Computed values

Task: estimate the r2SCAN meta-GGA result for orthorhombic In₅TaZr₆ [#65].
Answer: electronic DOS at the Fermi energy 0.62 per eV per atom

Q: What does r2SCAN meta-GGA give for Sr3Pd2Ag7 [R-3m]?
A: The real dielectric function ε1(633 nm) is -7.9 and the ε2 at 633 nm is 7.0.